DFT results

* diffusive transport of sulfur along the Σ3[11̄0](112) symmetric tilt GB in molybdenum (bcc): RPBE (remark: the same calculation in r2SCAN missed its lab check) S interstitial(cy) migration barrier along [11̄0] 1.28 eV, S interstitial(cy) migration barrier along [111̄] 1.35 eV